First-principles data

Within r2SCAN with semicore states, a Ga atom (bonded to 4 O at 1.83 to 1.94 Å) in amorphous Ga₂O₃ (a-Ga₂O₃) (defect-free, quenched sample 3) (remark: such values missed their lab check; a learned potential made the glass) is found to have a ⁷¹Ga quadrupole coupling C_Q (eQV_zz/h) of 23.9 MHz.